Simulation summary

We ran DFT (PBEsol) on GdAu2Li in Fm-3m and found that its lattice parameter along the a axis is 6.818 Å, its D_calc is 11.70 g/cc and its ⟨dNN⟩ is 2.952 Å.
When MnGeO2 in Cmc2_1 is calculated with r²SCAN+rVV10, the lattice parameter along the a axis is 3.037 Å, the lattice parameter b is 14.83 Å, the lattice constant c is 4.708 Å, the D_calc is 4.998 g/cc, the ⟨dNN⟩ is 1.929 Å and the d_min(Ge–first shell) is 1.900 Å.